DFT results

Formula & Symmetry & Case & Functional & Remark & Result \\
\hline
reaction Ru(tmm)* → Ru(CH2C(CH)CH2)* + H* on Al-terminated RuAl(100) precovered with 1.9 tmm per nm² & - & 1.07 nm² cell, tmm: trimethylenemethane & rev-vdW-DF2 & the barrier may be too low, as DFT didn't follow the whole path & length of the breaking C-H bond in the transition state 1.40 Å; absolute value of the transition-state imaginary frequency, frozen slab 690 cm⁻¹; transition-state net Bader charge of the adsorbate -2.22 e; ZPVE correction to the forward barrier height -0.18 eV \\
dissociation of gaseous GeCl$_2$(OH)$_2$ into GeCl$_2$(OH) and OH & - & - & ωB97M-V//ωB97X-D3(BJ) & not checked against measurements & BDE at 0 K 4.20 eV \\
the aqueous cleavage of the Hf-O bond of Hf(OH)3-OSi(OH)3 (a cluster model of a silicate of Hf) by HCl & - & 3 further explicit waters, etchant at 1 mol/L, its parts already together, a path on which the metal first binds the new group & ωB97M-V/SMD//B3LYP-D4 & this method missed its lab check; includes the metal's uptake of water; the metal may hold too few waters; forms with a further bridge, which can be much lower, were left out & ΔG$_{RC}$ relative to isolated reactants (T = 25 °C) -91.3 kJ mol⁻¹; G$_{rel}$ of the 1st TS (forming Hf–Cl bond, 25 °C, zero at separated reactants) -43.9 kJ mol⁻¹; Gibbs free energy of the first intermediate (bond intact, new non-water ligand on the metal) relative to the separated reactants at 25 °C -81.4 kJ mol⁻¹; G$_{rel}$ of the 2nd TS (2 H transfers, T = 25 °C, zero at isolated reactants) -34.7 kJ mol⁻¹; Gibbs free energy of the second intermediate (bond intact, new non-water ligand on the metal) relative to the separated reactants at 25 °C -43.7 kJ mol⁻¹; free energy of the product complex with respect to the isolated reactants at 25 °C -59.0 kJ mol⁻¹ \\
Ir(111) with adsorbed BH$_2$ & - & - & r²SCAN+rVV10//rev-vdW-DF2 & the same calculation in rev-vdW-DF2 missed its lab check & ΔE$_{form}$ (ref. BH$_3$(g) and H$_2$(g)) -2.62 eV \\
SO$_2$/Si(100)-p(2×2), clean surface with buckled dimers & - & undissociated, 0.85 molecules/nm² & r²SCAN+rVV10 & this method missed its lab check & adsorbate binding energy E$_b$ (more negative = stronger binding) -2.85 eV \\
reaction Ru(acac)2(CO)2(g) → Ru(s) + Hacac(g) + 3 CH2CO(g) + CO(g) & - & Hacac: acetylacetone (enol), acac: acetylacetonate & ωB97M-V with measured sublimation enthalpies & this method missed its lab check & ΔH_298K for the reaction 4.17 eV \\
cubic ordered In$_{0.75}$Al$_{0.25}$As & No. 215 & H interstitial (H$_{i}$), atomically ordered alloy & DD-RSH-CAM & a lower state may be missing; spin-orbit coupling matters here, and is left out; this method missed its lab check & ε(+/-) − E$_v$ 0.92 eV; E$_c$ − ε(+/-) 0.23 eV \\
ThCr2Si2-type ScCo$_2$Si$_2$ & - & r2SCAN-relaxed structure & HSE06 + Boltzmann transport with a constant mean free path & the same calculation in r2SCAN missed its lab check & apparent charge-carrier density from the modulus of the mean Hall constant at 295 K 2.65 ×10²² cm⁻³; 295 K Hall mobility per nm of MFP 1.58 cm2/V·s \\